r²SCAN predicts that SmRhBi [Pnma] has a minimum over directions of the r2SCAN phonon-limited resistivity ρ at 300 K of 47.63 μΩ·cm. HSE06 gives rutile-type CuF2 [P4_2/mnm, No. 136] a calculated smallest valence-to-conduction band separation at the same k-point of 4.61 eV. r2SCAN+rVV10 predicts that MoTeSe [P63mc] has a K_0 of 46 GPa. r2SCAN+rVV10 gives MgCoGa2 [I4/mmm] a K_0 of 90 GPa. r2SCAN, harmonic predicts that Ti2Fe2Ir2ZnSi [P4mm, No. 99] has a phonon cutoff frequency from r2SCAN of 442 cm-1, a lowest cell-doubling phonon frequency (r2SCAN, negative if imaginary) of 42 cm-1, a r2SCAN first phonon gap ω_top/ω_bottom (no gap = 1) of 1, a r2SCAN rms vibrational amplitude of Zn per Cartesian direction at 0 K of 0.0372 Å, a centroid of the Zn-projected phonon DOS calculated with r2SCAN of 203 cm-1 and a r²SCAN average force constant of zinc of 168 N/m. HSE06 gives Cu2S [P6_3/mcm, No. 193] a net magnetization of 0.00 μB/atom. MPB, on r2SCAN with the gap of HSE06 predicts that scheelite-type SrMoO4 [I41/a] has a shortest anomalous-dispersion wavelength λ_min of a waveguide of 638 nm. r²SCAN gives Sc4TiO8 [Amm2, No. 38] a total (electronic + ionic) dielectric constant of 23.7. GGA-PBEsol gives the Hf2IrAl3(20-21) surface [P6_3/mmc, No. 194] a γ_surf of 1.91 J m-2. HSEsol predicts that InSbS3 [Pnma, No. 62] has a net magnetization of 0.00 μB/atom. r²SCAN gives SrPbLa2Ni2Ru2O12 [P1, No. 1] an energy relative to competing phases of 1 meV atom⁻¹. r²SCAN gives ZnBe4S5 [I-4] (temperature: 300) a r2SCAN BTE lattice thermal conductivity along c at 300 K of 29.50 W/(m·K). r²SCAN gives LuCuTe2 [P3m1] a net magnetization of 0.00 μB/atom. r2SCAN, for the best-conducting or the mean polarisation predicts that LiCu3S8 [R-3, No. 148] has a lowest plasmon energy for the electric field along the most conductive direction or averaged over directions of 1.96 eV. r²SCAN predicts that La5Bi2Th3SbO8Te [P4mm, No. 99] (temperature: 300) has a max. principal κ_L (300 K, BTE, r2SCAN) of 7.30 W/(m·K), an isotopically pure average lattice thermal conductivity at 300 K (r2SCAN, BTE) of 5.34 W/(m·K), a 4ph scattering rate Γ_4ph normalised by the total rate for heat-carrying modes at 300 K (BTE with r2SCAN force constants) of 5.9 %, a phonon mean free path at 50% cumulative lattice thermal conductivity at 300 K (BTE, r2SCAN) of 21.5 nm, a r2SCAN phonon thermal conductivity in the a direction at 300 K from Boltzmann transport theory of 7.30 W/(m·K) and a lattice thermal conductivity along the b axis at 300 K (BTE, r2SCAN) of 7.30 W/(m·K). r²SCAN gives the Pd3CuZn5(010) surface [C2/m, No. 12] a WF of 4.49 eV.